r2SCAN+U gives the (111) surface of Ni3Mn3V4O16 (space group C2221) a surface energy γ of 1.10 J m⁻².

DFT-r2SCAN predicts that hexagonal magnesium molybdenum nitride (MgMoN$_{2}$) (space group P-6m2) (elements: metals) has a minimum swap energy ΔE$_{swap}$ over pairs of unlike atoms of 4.80 eV.

DFT-r2SCAN gives the (102) surface plane of tetragonal SnGe$_{2}$Si (space group I-42d) a surface energy γ of 1.08 J m⁻².

r2SCAN+rVV10 gives the (101) surface plane of orthorhombic vanadium chromium phosphide (VCrP) (space group Pnma) a work function of 4.41 eV.